Calculated properties

acetylacetone (enol) adsorbed on hydroxylated hexagonal La2O3(0001), with 10.0 OH per nm², coverage 0.83 per nm², intact by RPBE-D3//r²SCAN+rVV10 (remark: not checked against measurements; one of several forms of this termination; the surface is metastable, as it has a lower form; at best metastable, as a reacted form is lower in r2SCAN+rVV10; a bond of the surface opens) → E_ads (negative for stable adsorption) -0.55 eV
the gas-phase dissociation AlMePh⁺ → AlPh + CH3⁺ by ωB97M-V//ωB97X-D3(BJ) (remark: not checked against measurements) → dissociation energy D_0 5.58 eV
decomposition of surface-bound Ru(PF3)4 to surface-bound Ru(PF3)3 and PF3 on aluminum-terminated RuAl(100) by optB88-vdW//rev-vdW-DF2 (remark: this method puts whole depositions too far uphill; an adsorbate has partly split) → ΔE of reaction with adsorbates at infinite separation -2.07 eV
surface decomposition of SiH3N(CH3)2* to SiH2N(CH3)2* + H* on the Si termination of Mo3Si(110) by rev-vdW-DF2 → Si-H separation at the saddle point for the dissociating bond 2.33 Å, TS imaginary mode frequency with a frozen slab (absolute value) 465 cm-1, total net Bader charge of the adsorbed species in the TS geometry -0.68 e, zero-point energy correction to the forward activation energy -0.07 eV
WF6 adsorbate on the clean (111) surface of aluminum, coverage 0.91 per nm², intact by r²SCAN+rVV10 (remark: partly dissociated, with a bond stretched by over 18%; at best metastable, as a reacted form is lower in r2SCAN+rVV10) → Φ(with adsorbate) − Φ(without adsorbate) 0.95 eV, absolute net spin population of the adsorbate from Hirshfeld analysis 0.83 Bohr magnetons
polar orthorhombic (Pca21) Hf0.5Zr0.5O2 with Al on 6.25% of the cation sites and compensating vacancies on 1.56% of the O sites, (111) film at +1% biaxial strain, one quasi-random Hf15Zr15Al2O63 cell, uniform polarization reversal with the polar and spacer layers swapping roles by PBEsol (remark: the same calculation in r2SCAN+rVV10 missed its lab check; another path to the same state is lower; real films switch at far lower fields) → intrinsic coercive field from max. dE/dP along the path, forward switching 11.3 MV/cm, backward-switching intrinsic Ec, from the steepest gradient of the energy–polarization path 8.1 MV/cm
Cu_Ta substitutional defect in amorphous Ta50C25N25, mean over sites by PBEsol on r²SCAN geometries (remark: not checked against measurements; a learned potential made the glass; some hops differ from the host atom's; only 1 site gave a value; sites were chosen for an easy hop of the host's atom) → vacancy-hop activation energy relative to Ta self-diffusion (migration barrier difference minus binding energy) -0.32 eV
amorphous mixed oxide of indium, gallium and zinc in the atomic proportions 5:1:6, O atom (of a hydroxyl; neighbours Zn at 2.14 Å (which has 4 O), In at 2.20 Å (6 O), In at 2.40 Å (6 O); H at 1.002 Å; 1.0 Å from the defect) at interstitial H (charge -1; as a hydroxyl; nearest metals In at 2.2 Å, Zn at 2.4 Å, Zn at 2.5 Å, In at 2.5 Å and In at 2.9 Å) by LAK on r²SCAN geometries (remark: such values missed their lab check; a learned potential made the glass; metals trap two of the electrons, and in HSE06 such forms are almost never as stable as charge +1; includes a lasting rearrangement of the glass) → NQCC C_Q for ¹⁷O -4.49 MHz, asymmetry parameter of the nuclear quadrupole interaction 0.36